WC run on Nb-W-V compound NbWV4 in F-43m, cubic finished: density of states N(E) averaged over approximately E_F ± 0.2 eV = 0.536 states/eV per atom